r2SCAN+rVV10 run on clean Mo(110), Si atom (in C3H7Si; bonded to C, and to 4 Mo of the surface) of reacted Si(nPr)Cl3 (split into C3H7Si (on Mo) and 3 × Cl (on Mo)), 0.89 nm⁻² coverage (remark: other products may be lower) finished: bond length Si-C = 1.88 Å, shortest bond length Si-Mo (to the surface) = 2.46 Å, longest bond length Si-Mo (to the surface) = 2.75 Å, height above the adsorbate-free surface's top heavy atom = 1.8 Å
PBEsol + transition-state theory with r2SCAN vibrations run on tetragonal Al4Ca (I4/mmm), 0.2 at.% Ca-rich (remark: the same calculation in r2SCAN missed its lab check on diffusion in compounds; a lower path may exist) finished: Arrhenius activation energy at 300 °C of the net-transport (not tracer) diffusivity of Ca (along c) = 2.22 eV, log10 of the net-transport (not tracer) diffusivity of Ca in cm²/s at 100 °C (along c) = -31.9, log10 of the net-transport (not tracer) diffusivity of Ca in cm²/s at 300 °C (along c) = -21.3, log10 of the net-transport (not tracer) diffusivity of Ca in cm²/s at 400 °C (along c) = -18.4
PBE0-D3(BJ)/SMD//B3LYP-D4 run on the aqueous cleavage of the Si-H bond of Si(BH3⁻)(SiH3)(OH)-H (a cluster model of silicon with boron) by F⁻, 3 further explicit waters, etchant at 1 mol/L, associative path (remark: this method missed its lab check; the change with temperature is unreliable; continuum solvation is poor at so high a charge) finished: log10 of the Eyring rate per bond in s⁻¹ (80 °C, 1 mol/L of etchant) = -5.1
CCSD(T)//PBE0-D3(BJ) run on the gas-phase reaction GaH2(NHMe) → GaH + MeNH2 (remark: not checked against measurements) finished: activation enthalpy at 298 K (one step) = 251.6 kJ/mol
CCSD(T)//ωB97X-D3(BJ) run on gaseous W(NH2), name: amidotungsten (remark: not checked against measurements) finished: anion vertical detachment energy = 1.03 eV
optB88-vdW//rev-vdW-DF2 run on surface step Nb(CH3)* + H* → Nb* + CH4* over Si-terminated NbSi2(10-12) (remark: this method puts whole depositions too far uphill; the surface itself rearranges) finished: reaction energy (each species adsorbed separately) = 0.25 eV
r2SCAN with semicore states run on amorphous InGaZnO4, Zn atom (bonded to 4 O at 1.87 to 2.19 Å) (the higher in coupling of 2 such), quenched structure 2, no defects (remark: such values missed their lab check; a learned potential made the glass) finished: quadrupole coupling C_Q of ⁶⁷Zn = 34.2 MHz
HSE06 run on baddeleyite-type hafnium(IV) oxide, H interstitial defect neighboring F replacing O, charge +1, spin 1/2, on the O site with 3 Hf at a mean 2.08 Å, about C1 symmetry, nucleus: Hf with 7 O at 2.06 to 2.25 Å, 3.2 Å from the atom with the most spin (remark: hardly checked against measurements for such a metal; this charge is never the stable one; the orbital term is left out, and may be large; the isotropic part lacks core polarization) finished: principal ¹⁷⁷Hf hyperfine value (smallest in size) = -7.39 MHz, principal ¹⁷⁷Hf hyperfine value (middle in size) = -23.2 MHz, principal ¹⁷⁷Hf hyperfine value (largest in size) = -25.3 MHz
r2SCAN+rVV10 run on (101) face of α-cristobalite (SiO2) bearing 4.9 NH2 groups per square nanometer, inhibitor layer of butanethiol (bound by BuSH + NH2* → C4H9S* + NH3), in-plane cell area 1.63 nm² (remark: this method missed its lab check on layers' densities and losses; the slab has a lower form; this layer may not form) finished: reaction energy per added molecule (from 3.7 to 4.3 per nm²) = -0.18 eV, reaction energy per added molecule (from 4.3 to 4.9 per nm²) = -0.25 eV
rev-vdW-DF2//r2SCAN+rVV10 run on bare Pt(111), reaction MoCl5 → MoCl4* + Cl* at a full inhibitor layer of (dimethylamino)trimethylsilane (bound by SiMe3(NMe2) → SiC5H14N* + ½ H2; 1.8 per nm²), 1.67 nm² cell (remark: not checked against measurements; its electronic state is in doubt; the inhibitors move aside, over an unknown barrier) finished: reaction energy (from the separated reactants to the adsorbed products) = -1.59 eV
HSE06 on r2SCAN geometries run on a-GaZnO (Ga:Zn = 1:1), Zn atom (neighbours O at 1.90, 1.97 and 1.99 Å; nearest metal Ga at 2.90 Å; 1.87 Å from the defect) with the most spin in its sphere at an O vacancy (charge +1; the missing O was bonded to 1 Ga and 3 Zn; nearest metals Zn at 1.9 Å, Zn at 1.9 Å, Ga at 2.0 Å, Zn at 2.1 Å and Zn at 3.7 Å) (remark: not checked against measurements; a learned potential made the glass; the isotropic part lacks core polarization; this form is never the stable one in HSE06) finished: isotropic ⁶⁷Zn hyperfine coupling = 140 MHz, principal ⁶⁷Zn hyperfine value (smallest in size) = 132 MHz, principal ⁶⁷Zn hyperfine value (middle in size) = 134 MHz, principal ⁶⁷Zn hyperfine value (largest in size) = 154 MHz
HSE06 run on rocksalt magnesium monoxide, Pd interstitial defect finished: distance from the Pd atom to its nearest neighbour, O (charge +3) = 1.89 Å, distance from the Pd atom to its nearest neighbour, O (charge +2) = 1.90 Å, distance from the Pd atom to its nearest neighbour, O (charge +1) = 1.94 Å, distance from the Pd atom to its nearest neighbour, O (charge 0) = 1.96 Å
ωB97X-D3(BJ) run on the gas-phase ligand exchange RhCl3 + Zn(C2H5)2 → Rh(C2H5)Cl2 + Zn(C2H5)Cl (remark: a ground state's spin is unsure) finished: activation entropy at 298 K and 1 bar (from separated reactants, singlet path) = -168.8 J/(mol K), zero-point contribution to the activation enthalpy (from separated reactants, singlet path) = 3.4 kJ/mol
r²SCAN run on trivalent Ge center back-bonded to two Ge atoms and one O atom near the Ge(001)/SiO2 interface, d_int = 0.6 Å (in Ge, from interface #1) (remark: one site in one model; shallow levels aren't counted) finished: stable charge across the gap of Ge = -1 e
RPBE run on LiRuGa2 (Fm-3m) (remark: not checked against measurements) finished: Fermi surface area summed over both spins = 34.2 Å⁻², mean Fermi velocity = 7.40 ×10⁵ m/s, density of states at the Fermi level = 0.437 states/(eV atom)
HISS run on alpha-Al2O3 (R-3c), Ru on Al's site, net spin 1 μB at charge -4 and 0 μB at charge -5 (remark: one charge is never the lowest (negative U); an unsure charge correction; such values missed their lab check) finished: emission width at 0 K (hole capture at charge -5) = 0.69 eV